Computed values

Compound, Space group, Case, Method, Migration barrier in all three directions [eV]
Ba5P4, "Cmce, orthorhombic", "Ba vacancy hopping, ion charge: 2, path: the easiest that leads in all three directions", r2SCAN+rVV10 on a learned potential's paths, 0.92
vanadium dioxide(M1), "P2_1/c, monoclinic", "O vacancy hopping, ion charge: -2, path: the easiest that leads in all three directions", r2SCAN+U on a learned potential's paths, 0.64
monoclinic fergusonite lutetium niobate, -, "O vacancy hopping, ion charge: -2, path: the easiest that leads in all three directions", r2SCAN on a learned potential's paths, 0.79
In6WO12, R-3, "O migration by the vacancy mechanism, charge: -2, path: the easiest that leads in all three directions", r2SCAN on a learned potential's paths, 0.98